First-principles data

formula & case & functional & remark & Hf 4f7/2 core-level binding energy (CLBE, from the surface's pre-adsorption vacuum level, aligned to one measured peak) [eV] \\
\hline
bare monoclinic HfO2(001) & surface Hf atom (bonded to 6 O, and to F of the adsorbate; 1.0 Å below the adsorbate-free surface's top heavy atom; one of 2 alike) beside intact adsorbed MoF6, coverage 0.95 per nm² & PBEsol ΔSCF on r2SCAN+rVV10 geometries & its lab check passed, but had no case like this; the surface is metastable, as it has a lower form; partly dissociated, with a bond stretched by over 18%; its calibration, in a metal, may not carry over; at best metastable, as a reacted form is lower; a bond of the surface opens; less sure for a transition metal in a compound & 21.76 \\